With PET-MAD-S 1.6 (machine-learned potential), we obtain for tetragonal Ga1 In1 N4 Y2 [P4/mmm, #123] a lowest optical phonon frequency at Γ (imaginary shown as negative) of -230.5 cm^-1.
Calculations on rhombohedral Nb1 S1 Te1 [R3m, #160] with SCAN yield a density of states within about 0.2 eV of the Fermi energy of 1.068 states/eV per atom and an average Fermi velocity of 1.838 10⁵ m/s.
Calculations on cubic Mn1 Se6 Sr2 Ti1 [Fm-3m, #225] with DFT (PBE) yield a magnetization M of 0.37 μB/atom.
With PBEsol+D3(BJ), we obtain for a sheet of In2 Te3 (-2% biaxial strain in its plane) a work function of 5.02 eV.